DFT results

ZrTi3C2 (P-3m1) by r2SCAN => ωp 2.50 eV, root-mean-square Fermi velocity 2.55 ×10⁵ m/s, ρ·λ 21.8 ×10⁻¹⁶ Ω m², minimum plasma frequency 2.22 eV, max. plasma freq. 2.62 eV, ρλ along the most favorable axis 20.4 ×10⁻¹⁶ Ω m²
Rb3CaPb2Br9 (P-3m1) by r2SCAN+rVV10 => electron DOS mass mde 0.51 m_0, conduction band effective density of states Nc at 300 K 9.2e+18 cm^-3, energy separation to the next conduction band 0.12 eV, mh 0.67 m_0, effective hole mass for density of states calculations 0.63 m_0, effective density of states for holes at T = 300 K 1.3e+19 cm^-3
Ca2Ni3Ge (R-3m, No. 166) by r2SCAN => mean net atomic charge of Ca from Bader analysis 1.27 e, mean net atomic charge of Ni from Bader analysis -0.61 e, mean net atomic charge of Ge from Bader analysis -0.69 e
Ag6OF4 (Cc, No. 9) by r2SCAN => effective hole mass along the ab-plane normal 1.1 m_0, mh* along a 9.3 m_0, hole effective mass along b 9.9 m_0
Co2HfGe (Fm-3m, No. 225) by r2SCAN => number of electrons in occupied 3d states per Co atom 7.9, centroid of the occupied Co 3d PDOS (EF = 0) -2.17 eV, number of electrons in occupied 5d states per Hf atom 3.3, centroid of the occupied Hf 5d PDOS (EF = 0) -3.16 eV, number of electrons in occupied 4s states per Ge atom 1.3, centroid of the occupied Ge 4s PDOS (EF = 0) -10.03 eV
Ti4CoNi (P4/mmm, No. 123) by r2SCAN => absolute value of eQV_zz/h at the nickel nucleus 5.00 MHz, maximum nickel nuclear quadrupole resonance (NQR) frequency 2.50 MHz
GaAlS3 (Pnma) by r2SCAN => electron effective mass m* 0.56 m_0
CaMgZn (P21/c) by r2SCAN => number of electrons in occupied 3d states per Zn atom 10, centroid of the occupied Zn 3d PDOS (EF = 0) -7.37 eV
SrNi4Si6 (I-42m, No. 121) by r2SCAN => perceptual lightness L* 78, CIELAB a* -4, color parameter b* -3, colour coordinate C* (CIELAB) 5
yttrium oxide fluoride (Pnma, No. 62) by r2SCAN shifted to the HSE06 gap => refractive index in the long-wavelength limit 1.75, high-frequency dielectric constant ε∞ 3.06, index of refraction n for 589 nm light 1.77, long-wavelength Δn 0.073, Δn(589 nm) 0.078, Abbe coefficient 58; vs measured: YOF (orthorhombic): refractive index 1.76 (at 589 nm)
LaPuO5 (C2/c, No. 15) by r2SCAN => absolute value of the spin moment μS at the Pu site (SOC included) 0.94 μ_B
Mg3ZrCd4 (P4/mmm, No. 123) by r2SCAN => σ_abs/V for a small spherical nanoparticle in water at λ = 400–700 nm 13 μm²/μm³, σ_abs/V for a small spherical nanoparticle in water at λ = 700–1350 nm 4.1 μm²/μm³
Ca2AgZn3Ge4 (P-4m2) by r2SCAN => ε″ (interband, 0.5 eV) 74, ε″ (interband, 0.75 eV) 33, ε″ (interband, 1 eV) 20, ε″ (interband, 1.25 eV) 16, ε″ (interband, 1.5 eV) 11, ε″ (interband, 2 eV) 19
Zr3RhGa3 (Cmcm, No. 63) by r2SCAN => 450 nm reflectance 43 %, 550 nm reflectance 48 %, 633 nm reflectance 53 %, 650 nm reflectance 55 %
Sc4TiGa5 (P4/mmm, No. 123) by r2SCAN => number of electrons in occupied 4p states per Ga atom 2.4, centroid of the occupied Ga 4p PDOS (EF = 0) -2.93 eV
potassium tetracyanidocuprate(I) (R3c, No. 161) by r2SCAN => electron effective mass m* 4.10 m_0